K2O8V3 (P4bm)
functional: r²SCAN
V/N: 16 Å^3/atom